Calculated properties

With PET-OMat-S (machine-learned potential), we obtain for the point defect Cd_Sc in F6 Na3 Sc1 (space group P2₁/c) (1-in-4 replacement) an energy of substitution of 9.12 eV.

With r2SCAN meta-GGA, we obtain for a neutral Se vacancy (site 2 of 5) in Sb2SnSe5 (space group P1) (32-atom cell, from the pure elements) (remark: doubtful: it includes the strain energy of another functional's geometry) an energy of formation of 0.93 eV.

Calculations on the point defect Ta_Hf (6-fold site) in Hf5 Si4 (space group P4₁2₁2) (1-in-20 replacement) with r2SCAN meta-GGA yield a lattice constant a of 7.016 Å, a cell parameter along the c axis of 12.82 Å, an average bond length at the dopant site (6 nearest neighbors) of 2.625 Å and an atomic volume change ΔΩ/Ω0 of -0.756 %.

Calculations on the (110) surface of Co2AgAl3 (space group P4/mmm) (6.0 Å film) with r2SCAN meta-GGA yield a density of states within about 0.2 eV of the Fermi energy of 0.720 states/eV per atom.

Calculations on a 2D sheet of Mo2 S4 Te2 W1 (space group Cm) (thickness of 2 layers) with HISS+SOC yield an electron affinity (EA) of 3.80 eV.

Calculations on the point defect Co_Ru in La3 Ru1 (space group Pnma) (1-in-8 replacement) with r2SCAN meta-GGA yield an energy of substitution of 0.89 eV.

With r2SCAN meta-GGA, we obtain for the point defect Cd_Mg in Ba2 Mg3 Zn1 (space group R3̄m) (1-in-12 replacement) a density of states within about 0.4 eV of the Fermi energy of 0.875 states/eV per atom.

With DFT (PBEsol), we obtain for the point defect Cd_In (site 2 of 2) in In1 Pd1 (space group P6/mmm) (1-in-18 replacement) a density of states within about 0.4 eV of the Fermi energy of 0.385 states/eV per atom.

Calculations on a (112̄0) slab of Ca2 Ga2 Sr1 Zn2 (space group R3̄m) (9.0 Å thick film) with DFT-LDA (remark: doubtful: it includes the strain energy of another functional's geometry) yield a surface energy σ of 1.12 J m⁻².

Calculations on a sheet of NbS2H (space group R3m) (2 layers) with r2SCAN meta-GGA yield an electron affinity (EA) of 4.29 eV.

With DFT (PBEsol), we obtain for Pb substituting for Ga (site 1 of 2) in InGa2Al2Sb5 (space group Cm) (1 in 6) (remark: doubtful) an energy of substitution of 0.98 eV.

Calculations on the neutral point defect Rbᵢ in H1 Rb1 S1 (space group R3m) (36-atom supercell) with HSE06 hybrid DFT (remark: doubtful) yield a total spin magnetic moment of the cell of 1 Bohr magnetons.

With r2SCAN meta-GGA, we obtain for the neutral point defect Cuᵢ in Cd4 Te7 Zn3 (space group Imm2) (28-atom supercell) a maximum displacement of a host atom from its unrelaxed position of 0.591 Å.

Calculations on a (101̄0) slab of Al1 Ba1 Cu2 (space group P6₃/mmc) (3.7 Å thick film) with r2SCAN meta-GGA yield a surface energy σ of 1.14 J m⁻².

With r2SCAN+D3(BJ)-ATM, we obtain for the neutral point defect Gaᵢ in Ga5 In1 Mg6 (space group C2/m) (24-atom cell, chemical potentials of the pure elements) an energy of formation of 1.08 eV.

Calculations on Co1 Mo1 Nb1 Ti1 (space group Imm2) with HSE06 hybrid DFT yield a density of states within about 0.2 eV of the Fermi energy of 0.714 states/eV per atom and an average Fermi velocity of 4.418 10⁵ m/s.